[vdW-DF3-opt2] half-Heusler ZrPtSn: E_f = -1.03 eV/atom
[r²SCAN] NaSn2Sb2 (C2/m): E_f = -0.20 eV/atom